HSE06 predicts that Sr6S5Te (C2/m) (using the Ba6S5Te cell parameters) has a calculated direct band gap of 3.355 eV.
GFN1-xTB (tight binding) gives titanium (Ti) (P6/mmm) (remark: without LO-TO splitting) a highest phonon wavenumber at q = 0 (without LO–TO splitting) of 281 cm-1.